Q: What does PBEsol give for Mg substituting for Co in MnCoGe in P63/mmc (1 in 12)?
A: The electronic DOS in a window of about ±0.4 eV centered on the Fermi energy is 0.763 states/eV per atom, the spin polarization ratio near the Fermi energy is -12.12 % and the maximum local spin moment is 2.586 μ_B.

Task: estimate the rMGGAC result for Co2Ni3Si10 in I4/mmm (remark: doubtful: the run may have ended in a false, metastable or unconverged electronic or spin state).
Answer: electronic DOS in a window of about ±0.4 eV centered on the Fermi energy 0.148 states/eV per atom

Task: estimate the HSE06 result for a neutral sulfur vacancy (3-fold site) in Hf4CaS8 in R-3m (26-atom supercell).
Answer: electronic DOS in a window of about ±0.4 eV centered on the Fermi energy 0.328 states/eV per atom

Task: estimate the LDA result for neutral tantalum on the tungsten site in WTaS4 in R3m (24-atom supercell).
Answer: electronic DOS in a window of about ±0.4 eV centered on the Fermi energy 0.462 states/eV per atom

Task: estimate the PBEsol result for SnAg5 in R32.
Answer: electronic DOS in a window of about ±0.4 eV centered on the Fermi energy 0.271 states/eV per atom and highest phonon frequency at q = 0 for the cell used in the calculation 166.4 1/cm

Task: estimate the TM result for Pd2PtTe4Se2 in Cm (remark: doubtful: the average over energy may be far from the value at the Fermi level itself, and can even change the other way).
Answer: electronic DOS in a window of about ±0.4 eV centered on the Fermi energy 0.403 states/eV per atom

Task: estimate the PBEsol result for Si substituting for As in In2AsSb in P4/nmm (1 in 8).
Answer: electronic DOS in a window of about ±0.4 eV centered on the Fermi energy 0.388 states/eV per atom

Task: estimate the r²SCAN+D3(BJ) result for Zn5Au6Mg in C2/m.
Answer: electronic DOS in a window of about ±0.4 eV centered on the Fermi energy 0.222 states/eV per atom